First-principles data

We ran PET-OMat-S (machine-learned potential) on MnCN2 (space group P-6m2) and found that its K_0 is 116 GPa.
We ran HSEsol+SOC on orthorhombic Sn2GeSi5 (space group Cmm2, #35) and found that its calculated smallest valence-to-conduction band gap at the same k-point is 0.557 eV and its m_h* (harmonic average over directions) is 0.159 m₀.